According to transition-state theory on PBEsol, a single In adatom at an A step (with a square microfacet) of Pt(111) (remark: the same calculation in r2SCAN+rVV10 missed its lab check on barriers) has a single-path rate of adatom descent at the step via the hopping mechanism at 25 °C of 9e+08 s⁻¹, a single-path rate of adatom descent at the step via the hopping mechanism at 100 °C of 4e+09 s⁻¹, a single-path rate of adatom descent at the step via the hopping mechanism at 250 °C of 2.2e+10 s⁻¹ and a single-path rate of adatom descent at the step via the hopping mechanism at 400 °C of 5.7e+10 s⁻¹.

According to transition-state theory on PBEsol with r2SCAN+rVV10's prefactor, isolated Pt(ads) at step B (triangular microfacet) of Mg(0001) (remark: the same calculation in r2SCAN+rVV10 missed its lab check on barriers; the adatom is metastable, as it's lower once it enters or rearranges the surface) has a single-path rate of adatom descent at the step via the hopping mechanism at 25 °C of 1.2 s⁻¹, a single-path rate of adatom descent at the step via the hopping mechanism at 100 °C of 340 s⁻¹, a single-path rate of adatom descent at the step via the hopping mechanism at 250 °C of 200000 s⁻¹ and a single-path rate of adatom descent at the step via the hopping mechanism at 400 °C of 6.9e+06 s⁻¹.

According to transition-state theory on r2SCAN+rVV10 with RPBE's prefactor, a single Bi adatom at a close-packed step of Ni(100) (remark: this method missed its lab check on barriers) has a single-path rate of adatom descent at the step via the hopping mechanism at 25 °C of 3.9e-08 s⁻¹, a single-path rate of adatom descent at the step via the hopping mechanism at 100 °C of 0.00034 s⁻¹, a single-path rate of adatom descent at the step via the hopping mechanism at 250 °C of 11 s⁻¹ and a single-path rate of adatom descent at the step via the hopping mechanism at 400 °C of 3300 s⁻¹.

According to transition-state theory on r2SCAN+rVV10 with PBEsol's prefactor, a single Cr atom adsorbed at a close-packed step of Rh(100) (remark: this method missed its lab check on barriers; the program warned about an electronic state; functionals disagree on its spin; the slab's magnetism may be an artefact) has a single-path rate of adatom descent at the step via the hopping mechanism at 25 °C of 1.5e-05 s⁻¹, a single-path rate of adatom descent at the step via the hopping mechanism at 100 °C of 0.050 s⁻¹, a single-path rate of adatom descent at the step via the hopping mechanism at 250 °C of 490 s⁻¹ and a single-path rate of adatom descent at the step via the hopping mechanism at 400 °C of 81000 s⁻¹.

According to transition-state theory on RPBE with r2SCAN+rVV10's prefactor, a single Au adatom at a close-packed step of Ag(100) (remark: the same calculation in r2SCAN+rVV10 missed its lab check on barriers) has a single-path rate of adatom descent at the step via the hopping mechanism at 25 °C of 24000 s⁻¹, a single-path rate of adatom descent at the step via the hopping mechanism at 100 °C of 940000 s⁻¹, a single-path rate of adatom descent at the step via the hopping mechanism at 250 °C of 6.1e+07 s⁻¹ and a single-path rate of adatom descent at the step via the hopping mechanism at 400 °C of 6.1e+08 s⁻¹.

According to transition-state theory on r2SCAN+rVV10 with PBEsol's prefactor, a single Ir adatom at a B step (with a triangular microfacet) of Ru(0001) (remark: this method missed its lab check on barriers; the program warned about an electronic state; the slab's magnetism may be an artefact) has a single-path rate of adatom descent at the step via the hopping mechanism at 25 °C of 22000 s⁻¹.

According to transition-state theory on PBEsol, a single Bi atom adsorbed at a close-packed step of Ta(110) (remark: the same calculation in r2SCAN+rVV10 missed its lab check on barriers) has a single-path rate of adatom descent at the step via the hopping mechanism at 25 °C of 0.0013 s⁻¹, a single-path rate of adatom descent at the step via the hopping mechanism at 100 °C of 1.4 s⁻¹, a single-path rate of adatom descent at the step via the hopping mechanism at 250 °C of 3800 s⁻¹ and a single-path rate of adatom descent at the step via the hopping mechanism at 400 °C of 310000 s⁻¹.

At the transition-state theory on PBEsol with r2SCAN+rVV10's prefactor level, a single In atom adsorbed at an A-type, square-microfaceted step of Re(0001) (remark: the same calculation in r2SCAN+rVV10 missed its lab check on barriers) shows a single-path rate of adatom descent at the step via the hopping mechanism at 25 °C of 7e+08 s⁻¹, a single-path rate of adatom descent at the step via the hopping mechanism at 100 °C of 3e+09 s⁻¹, a single-path rate of adatom descent at the step via the hopping mechanism at 250 °C of 1.6e+10 s⁻¹ and a single-path rate of adatom descent at the step via the hopping mechanism at 400 °C of 4e+10 s⁻¹.